crystal & space group & case & theory & remark & result \\
\hline
aqueous cleavage of the Si-O bond of Si-OH at a bridgehead of the cage Si(OSiH2O)3SiH (a cluster model of SiO2) by acid hydrolysis with H3O⁺ & - & plus 3 explicit H2O, etchant conc. 1 M, proceeding associatively & LC-ωPBE-D3(BJ)/SMD//B3LYP-D4 & this method missed its lab check; probably too high, as the hydronium must stay beside the bond & ΔG‡ at 25 °C (maximum rise in G from the reactants or any prior minimum) 83.9 kJ mol⁻¹; decadic logarithm of the Eyring–Polanyi rate per bond in s⁻¹ at 25 °C with etchant at 1 mol dm⁻³ -1.9 \\
a-InGaZnO (In:Ga:Zn = 3:1:1) & - & O atom (bonded to 2 In and 1 Zn; 1.97 Å from the defect) at interstitial H (charge +1; as a hydroxyl; nearest metals Ga at 2.4 Å, In at 2.6 Å, In at 2.7 Å, Zn at 2.8 Å and In at 3.0 Å) & HSE06 on r2SCAN geometries & such values missed their lab check; a learned potential made the glass; the sign means little, as η is near 1 & nuclear quadrupole coupling constant C_Q of ¹⁷O 4.51 MHz \\
Ru$_{2}$Al$_{3}$ & I4/mmm, #139 & free-standing 2.14 nm thick (001) film, 15 atomic layers, Al termination top and bottom, bulk-truncated d$_{12}$(Al–Ru) = 1.26 Å & r2SCAN & - & relaxed interlayer distance between layers 1 and 2 from the top 1.159 Å; relaxed interlayer distance between layers 2 and 3 from the top 1.558 Å; relaxed interlayer distance between layers 3 and 4 from the top 1.486 Å \\
2-atom Mg cluster on the bare ZrN(100) surface & - & minimum-energy configuration found, non-reacted with the surface & PBEsol & the same calculation in r2SCAN+rVV10 missed its lab check & energy gain per atom on clustering of isolated adatoms (positive if clustering is favorable) 0.21 eV; detachment energy of one atom to an isolated adatom 0.43 eV; formation energy per atom relative to the bulk metal 0.43 eV; energy released per atom on forming the adsorbed cluster from free gas-phase atoms (positive if exothermic) 1.28 eV \\
monoclinic zirconium(IV) oxide & - & carbon–niobium complex (CO–NbZr), charge -2, spin 1/2, on the O site with 4 Zr at a mean 2.21 Å, about C1 symmetry, nucleus: O with 2 Zr at 2.03 to 2.12 Å and 1 Nb at 2.11 Å, 2.11 Å from the atom with the most spin & r2SCAN on HSE06 geometries & in a test radical the isotropic part was over 25% off the all-electron value & isotropic hyperfine interaction with the oxygen-17 nucleus 0.64 MHz; electron–nuclear dipolar coupling constant T for ¹⁷O (A∥ = A$_{iso}$ + 2T) -1.47 MHz \\
Al$_{7}$BN$_{8}$ & Cm, #8 & yttrium substitutional on aluminum (YAl), at the 4b lattice site of an ordered alloy, with 4 nitrogen neighbours averaging 1.90 Å from the site, atoms exchanged with the pure elemental phases & HSE06 & a hybrid suits this metal reservoir poorly; not checked against measurements & formation energy with the Fermi level at midgap 1.13 eV; formation energy at the VBM for charge state 0 1.13 eV \\
amorphous In-Ga-Zn oxide (In:Ga:Zn = 1:4:1) & - & In atom (bonded to 5 O; 3.91 Å from the defect) at an O vacancy holding one H (charge +1; as H on metal; the missing O was bonded to 3 Ga; nearest metals Ga at 1.8 Å, Ga at 2.0 Å, Ga at 2.5 Å, Ga at 3.4 Å and In at 3.6 Å) & r2SCAN & not checked against measurements; a learned potential made the glass; without the cell's charged background, about 0.2 eV higher per unit of positive charge; with the core hole its sign may differ & initial-state In 1s core-level binding energy shift relative to the In average in the defect-free film -0.36 eV; In 1s BE shift (initial state only, same atom, defective minus pristine) 0.08 eV \\
bilayer ZnI$_{2}$ with CdI$_{2}$-type layers in parallel AbC BcA registry & - & stacking order: bottom → top, anions: uppercase & LDA & not checked against measurements & valence band edge referenced to the upper vacuum level -6.031 eV; conduction band edge E$_{c}$ relative to the vacuum level on the upper side -4.446 eV \\
saddle point for the gas-phase NbBr$_{5}$ + BCl$_{3}$ → NbBr$_{4}$Cl + BBrCl$_{2}$ ligand-exchange reaction & - & reaction step 1 of 2 on the singlet potential energy surface & ωB97X-D3(BJ) & - & scissile Nb–Br bond distance 2.56 Å; Mayer bond index of the Nb-Br bond that the reaction cleaves 0.87; scissile B–Cl bond distance 1.84 Å; Mayer bond index of the B-Cl bond that the reaction cleaves 0.97; d(Nb–Cl) for the bond formed by the reaction 2.73 Å; MBO(Nb–Cl) for the bond formed during the reaction 0.44 \\
OsAl & Pm$\bar{3}$m, #221 & free-standing 2.97 nm thick (110) film, 14-atomic-layer-thick film & RPBE on rescaled r2SCAN geometries & not checked against measurements & energy per atom relative to the bulk crystal at 0 K 0.130 eV/atom; excess energy per unit nominal surface area at 0 K 2.24 J m⁻² \\
the reactant complex of the gas-phase protolysis TiI4 + CH3C(O)OH → Ti(CH3C(O)O)I3 + HI & - & singlet & PBE0-D3(BJ)//ωB97X-D3(BJ) & not checked against measurements & enthalpy minus the summed enthalpies of the isolated reactants, all at 298 K -45.6 kJ mol⁻¹ \\
C on Si's site near the interface of SiO2 on 4H-SiC(11-20) & - & 2.3 Å into the 4H-SiC from interface 1 & TASK & one site in one model; one charge is only metastable; the same calculation in HSE06 missed its lab check & ε(+1/0) − E$_{VBM}$, 4H-SiC -0.59 eV \\
cubic gallium monophosphide & - & vacancy–vacancy complex (VGa–VP), charge 0, atom: P with 3 Ga at 2.31 to 2.33 Å, 2.1 Å from the defect & HSE06 ΔSCF on r2SCAN geometries & such values missed their lab check, which had only other elements; one k-point can split like atoms by about 0.3 eV & binding-energy shift of the P 2p photoemission peak from its position in the defect-free material -0.94 eV \\
rutile germanium(IV) oxide & - & cadmium substitutional on germanium (CdGe), charge 0, spin 1, about D2h symmetry, nucleus: O with 3 Ge at 1.87 to 1.91 Å, 4.44 Å from the atom with the most spin, mean of 8 alike & r2SCAN on HSE06 geometries & in a test radical the isotropic part was over 25% off the all-electron value & isotropic hyperfine interaction with the oxygen-17 nucleus -1.77 MHz; electron–nuclear dipolar coupling constant T for ¹⁷O (A∥ = A$_{iso}$ + 2T) -2.27 MHz \\
hafnium zirconate & Pc, #7 & lanthanum–yttrium complex (LaZr–YHf), polar orthorhombic phase, alternating Hf/Zr (001) layers, charge state -1, S = 1/2, approximately C1 symmetry & HSE06 & this charge is never the stable one & total spin-up minus spin-down population of the Hf atoms -0.01 electrons; total spin-up minus spin-down population of the La atoms 0.03 electrons; total spin-up minus spin-down population of the O atoms 0.99 electrons; total spin-up minus spin-down population of the Y atoms 0.00 electrons; total spin-up minus spin-down population of the Zr atoms -0.02 electrons \\
Zn on Si's site near the interface of amorphous SiO2 on amorphous InGaZnO4 & - & 2.1 Å into the amorphous SiO2 from interface 2, at a site bonded to 4 O & HISS & one site in one model; a metastable level in HSE06; includes a wider rearrangement of the stack; involves a charge at which the stack's own anions bond to each other; not converged with the cell's size; the same calculation in HSE06 missed its lab check & (0/-1) charge transition level above the a-InGaZnO$_{4}$ VBM 2.46 eV \\
the gas-phase protolysis InCl3 + PH3 → In(PH2)Cl2 + HCl & - & - & transition-state theory with Eckart tunneling on ωB97M-V//ωB97X-D3(BJ) & this method missed its lab check on rates & log₁₀ of the second-order rate constant (cm³ molecule⁻¹ s⁻¹) in the infinite-pressure limit at 100 °C -22.0; log₁₀ of the second-order rate constant (cm³ molecule⁻¹ s⁻¹) in the infinite-pressure limit at 200 °C -20.1; log₁₀ of the second-order rate constant (cm³ molecule⁻¹ s⁻¹) in the infinite-pressure limit at 300 °C -18.9; log₁₀ of the second-order rate constant (cm³ molecule⁻¹ s⁻¹) in the infinite-pressure limit at 400 °C -17.9 \\
zinc blende indium monophosphide & F$\bar{4}$3m, #216 & rhodium substitutional on indium (RhIn), spin magnetic moments of 1 and 2 μB in charge states +1 and 0, respectively & HSE06 & the spin is unsure & ε(0/1+) − E$_{v}$ 0.50 eV; E$_{c}$ − ε(0/1+) 0.85 eV \\
a 5-atom Cu cluster on bare IrO2(110) & - & unreacted with the surface & RPBE & the same calculation in r2SCAN+rVV10 missed its lab check; may include a change of the surface itself; the thin slab distorts & total energy difference, heaped or upright configuration minus flat-lying configuration -0.52 eV \\
the gas-phase protolysis Sc(NH2)2Br + NH3 → Sc(NH2)3 + HBr & - & - & ωB97X-D3(BJ) & - & bond length r(Sc–Br) (reactant 1, reacting bond) 2.48 Å; Mayer's bond order for the reacting scandium-bromine bond in the first-listed reactant 0.94; q$_{Hirshfeld}$(Sc) in the first reactant 0.71 e; length of the hydrogen–nitrogen bond that reacts in the second reactant 1.01 Å; Mayer bond order of the reacting H-N bond in the second reactant 1.00 \\
Ru-for-W substitution at the (103)[010] symmetric tilt grain boundary in WSi$_{2}$ with the C11b structure & - & 1 solute atom per 1.00 nm² & RPBE & not checked against measurements & solute segregation energy to the energetically preferred site from a substitutional site in bulk WSi$_{2}$ (negative if bound) -0.46 eV \\
Si(100)-(2×1), with one NH2 and one H on each dimer, and every NH2 on the same side of the row & - & reaction N-H* + SiH3(NiPr2) → N-SiH3* + HNiPr2 (first ligand exchange), 1.18 nm² cell & transition-state theory on HSE06-D3(BJ)//r2SCAN+rVV10 & r2SCAN+rVV10 missed its lab check on barriers & log10 k for the surface reaction of the adsorbed reactant (k in s⁻¹, 100 °C) 0.7; log10 k for the surface reaction of the adsorbed reactant (k in s⁻¹, 200 °C) 3.0; log10 k for the surface reaction of the adsorbed reactant (k in s⁻¹, 300 °C) 4.5; log10 k for the surface reaction of the adsorbed reactant (k in s⁻¹, 400 °C) 5.6 \\
diamond-cubic Ge & Fd-3m & In on Ge's site next to N on Ge's site, at the measured lattice, charge 0, C3v symmetry, local vibrational mode: the highest of 2, 2-fold degenerate & r2SCAN & - & Δω$_{harm}$ (¹⁴N → ¹⁵N at the defect N) -13.4 cm⁻¹ \\
gas-phase reaction CoCp(CO)(NH3) → CoCp(NH3) + CO & - & - & CCSD(T)//PBE0-D3(BJ) & a ground state's spin is unsure; the program warned about an electronic state & ΔH$_{diss}$(298 K) of the bond 109.1 kJ mol⁻¹ \\